First-principles data

formula  space group  case  theory  remark  vacuum work function [eV]
IrPtGe2 (010) surface  #11  5.5-Å-thick slab  HSE06  -  4.8
Ti2NiAl3  -  (10-10) slab, approximately 9 Å thick, indexed in the unit cell of the ordered structure  HSE12  doubtful  4.0
U2Fe2Sn  P4/mbm  (100) surface, 7.2 Å film  SOGGA  -  3.3
AmP  Fm-3m  (001) surface, 11.2 Å film  LDA  -  3.9
PdNiGe (10-10) surface  #189  21.5-Å-thick slab  HSE12s  -  4.6
Au2Sn (101) surface  #139  10.2-Å-thick slab  r2SCAN  doubtful  4.3
Ta2Co3Cu3 (010) surface  #8  3.6-Å-thick slab  r2SCAN  -  4.2
HfAs (010) surface  #63  9.7-Å-thick slab  HSE06  -  4.4
Ti5Ru4Cu (110) surface  #83  14.4-Å-thick slab  PBEsol  -  3.9
BaMgIn3  -  (100) slab, ca. 7 Å thick, outermost indium exchanged for gallium  optPBE-vdW  -  3.4
LaNi2Zn5  -  (010) film, about 7 Å thick (on the ordered crystal's own axes), with Hg for the outermost Zn  SCAN+rVV10  -  4.2
RuRh4Pt4  -  (100) slab, approximately 8 Å thick, indexed in the ordered unit cell, with Pd on the outermost Pt sites  vdW-DF3-opt1  -  4.9
ZrTa5Nb4 (101) surface  #123  9.7-Å-thick slab  r²SCAN+SOC  -  3.7
La6Ag5Al (010) surface  #65  8.0-Å-thick slab  optPBE-vdW  -  3.2
WCo2Pt  I-4m2  (100) surface, 5.5 Å film  r2SCAN  -  4.8
V3PdCu (110) surface  #107  4.2-Å-thick slab  HSEsol  -  4.4
PtAu3 (100) surface  #139  8.2-Å-thick slab  PBEsol  -  5.4
Sr4Mg5La  P4/mmm  (110) surface, 5.7 Å film  PBEsol  -  2.9
Nb2NiAl3 (10-10) surface  #194  13.3-Å-thick slab  SOGGA  -  4.1
Sc3Se  -  (001) slab, thickness ≈ 8 Å  PBEsol  -  3.2
Ru2ZnO6 (101) surface  #136  8.1-Å-thick slab  TM  -  6.2
tetragonal triuranium silicide (101) surface  -  7.3-Å-thick slab  PBEsol+SOC  -  3.5
Sc3Cu2  P4/mmm  (110) surface, 9.1 Å film  PBEsol  -  3.4
Y5GeTe4 (001) surface  #87  6.0-Å-thick slab  HSE06  -  3.2
CrIr3  Pmmn  (001) surface, 9.3 Å film  TM  -  5.2
CaAu2AgZn2 (10-10) surface  #164  7.7-Å-thick slab  PBEsol  -  4.5
Y5PdTe4  I4/m  (100) surface, 9.5 Å film  r2SCAN  -  3.0
CoPt2Ni3 (10-10) surface  #164  9.1-Å-thick slab  HSE06  -  4.7
NbPd  -  (101) slab, slab thickness ca. 9 Å, Miller indices {111} referred to the underlying cubic lattice  PBEsol+SOC  -  4.7
Ba5CaMg4 (101) surface  #123  12.6-Å-thick slab  PBEsol  -  2.7
YNiCuSi2  I-4m2  (100) surface, 5.9 Å film  LDA  -  4.5
WPt4Cu3 (100) surface  #139  9.7-Å-thick slab  LDA  -  5.2